Within r2SCAN, BaZn2Sn2 (P4/nmm) is found to have a density of 6.54 g/cm³, an energy above the convex hull of competing phases of -22 meV/atom, a cohesive energy of 2.75 eV per atom and a Fermi-level density of states of 0.24 per eV per atom. When BaZn2Sn2 (P4/nmm) is measured, the density is 6.63 g/cm³ (CaBe2Ge2 type, measured density).

Lu2HgO4 (P-3m1, trigonal) was studied in r2SCAN, where its density equals 9.73 g/cm³, its energy above the convex hull of competing phases equals 8 meV/atom and its cohesive energy equals 5.79 eV per atom.

Within r2SCAN, Rh2Si (Pnma) is found to have a density of 9.86 g/cm³, an energy above the convex hull of competing phases of -33 meV/atom, a cohesive energy of 5.93 eV per atom and a Fermi-level density of states of 0.75 per eV per atom. As measured, it has a density of 9.9 g/cm³ (α-Co2Si type).

Within r²SCAN+U, low-temperature orthorhombic La2NiO4 is found to have a density of 6.96 g/cm³ and an energy above the convex hull of competing phases of 10 meV/atom. When La2NiO4 (Fmmm) is measured, the density is 7.02 g/cm³ (powder, 298 K, from literature cell parameters, X-ray density).

Within r2SCAN, BiMg2O4 (C2/m, monoclinic) is found to have a density of 5.95 g/cm³, an energy above the convex hull of competing phases of 139 meV/atom and a cohesive energy of 4.46 eV per atom.

Na5GaGe2 (P21/m, monoclinic) was studied in r2SCAN, where its density equals 2.61 g/cm³, its energy above the convex hull of competing phases equals -33 meV/atom and its cohesive energy equals 2.19 eV per atom.

Ti6RhGa5 (P4/mmm) was studied in r2SCAN, where its density equals 6.63 g/cm³, its energy above the convex hull of competing phases equals 35 meV/atom, its cohesive energy equals 4.53 eV per atom and its Fermi-level density of states equals 0.61 per eV per atom.

Within r2SCAN, Nb2Ni3Ga (P63/mmc, hexagonal) is found to have a density of 8.96 g/cm³, an energy above the convex hull of competing phases of 23 meV/atom, a cohesive energy of 5.28 eV per atom and a Fermi-level density of states of 0.90 per eV per atom.

CuHgSI (Pna21, orthorhombic) was studied in r2SCAN, where its density equals 6.62 g/cm³, its energy above the convex hull of competing phases equals 18 meV/atom and its cohesive energy equals 2.43 eV per atom. Measurements on CuHgSI (orthorhombic, low-temperature) find a density of 6.71 g/cm³.

Within r²SCAN+rVV10, MgIn2SnAs4 (I-42m, tetragonal) is found to have a density of 5.03 g/cm³, an energy above the convex hull of competing phases of 0 meV/atom and a cohesive energy of 3.23 eV per atom.

Within r²SCAN+rVV10, Ga2TeSe2 (I41md) is found to have a density of 4.99 g/cm³, an energy above the convex hull of competing phases of -10 meV/atom and a cohesive energy of 3.39 eV per atom.

Co3V2O8 (Cmce, orthorhombic) was studied in r2SCAN, where its density equals 4.79 g/cm³, its energy above the convex hull of competing phases equals 1 meV/atom and its cohesive energy equals 5.51 eV per atom. Experimentally, it has a density of 4.69 g/cm³ (orthorhombic stable form, X-ray density, X-ray diffraction).

Tm4Os7Ge6 (Im-3m) was studied in r2SCAN, where its density equals 14.36 g/cm³, its energy above the convex hull of competing phases equals 7 meV/atom and its Fermi-level density of states equals 0.89 per eV per atom.

AgZnInSe3 (Cm, monoclinic) was studied in r²SCAN+rVV10, where its density equals 5.63 g/cm³, its energy above the convex hull of competing phases equals 18 meV/atom and its cohesive energy equals 3.18 eV per atom.

Mo2Si (Fddd, orthorhombic) was studied in r2SCAN, where its density equals 8.44 g/cm³, its energy above the convex hull of competing phases equals 42 meV/atom, its cohesive energy equals 5.64 eV per atom and its Fermi-level density of states equals 0.52 per eV per atom.

Within r²SCAN+rVV10, Mg2RuSi2 (C2/m) is found to have a density of 4.09 g/cm³, an energy above the convex hull of competing phases of 34 meV/atom, a cohesive energy of 4.36 eV per atom and a Fermi-level density of states of 0.36 per eV per atom.

CuS (R-3m, rhombohedral) (without spin polarization) was studied in r2SCAN, where its density equals 4.63 g/cm³, its cohesive energy equals 3.64 eV per atom and its Fermi-level density of states equals 0.281 per eV per atom. In the lab, CuS (P63/mmc) shows a cohesive energy of 670.2 kJ/mol (standard enthalpy of atomisation at 298 K). In the lab, CuS (covellite, P63/mmc) shows a density of 4.671 g/cm³ (synthetic material, specific gravity).

HfCuGa (P63/mmc, hexagonal) was studied in r2SCAN, where its density equals 10.84 g/cm³, its energy above the convex hull of competing phases equals 44 meV/atom, its cohesive energy equals 4.82 eV per atom and its Fermi-level density of states equals 0.63 per eV per atom.

Within r2SCAN, LaHg3 (P63/mmc) is found to have a density of 11.86 g/cm³, an energy above the convex hull of competing phases of -23 meV/atom, a cohesive energy of 1.83 eV per atom and a Fermi-level density of states of 0.65 per eV per atom. Experiment gives it a density of 12.3 g/cm³ (Ni3Sn type, hexagonal, X-ray density, calculated from measured cell).

ScSbTe3 (Pnma, orthorhombic) was studied in r²SCAN+rVV10, where its density equals 5.62 g/cm³, its energy above the convex hull of competing phases equals 21 meV/atom and its cohesive energy equals 3.67 eV per atom.

Within r2SCAN, Dy6Ni2Ge (Immm, orthorhombic) (without spin polarization) is found to have a density of 8.92 g/cm³ and a Fermi-level density of states of 0.858 per eV per atom.

PrP2 (P21/c, monoclinic) was studied in r²SCAN+rVV10, where its density equals 5.11 g/cm³, its energy above the convex hull of competing phases equals 2 meV/atom and its Fermi-level density of states equals 0.04 per eV per atom.

Within r2SCAN, HfNbB4 (Immm, orthorhombic) is found to have a density of 9.12 g/cm³, an energy above the convex hull of competing phases of -2 meV/atom, a cohesive energy of 7.17 eV per atom and a Fermi-level density of states of 0.24 per eV per atom.

Mg2VO3 (Immm, orthorhombic) was studied in r²SCAN+U, where its density equals 4.27 g/cm³ and its energy above the convex hull of competing phases equals 5 meV/atom.